Simulation summary

| formula | symmetry | method | formation energy per atom [eV atom⁻¹] |
|---|---|---|---|
| Zr₂Pb₃SrS₄Te₄ | Amm2 | DFT (PBEsol) | -0.95 |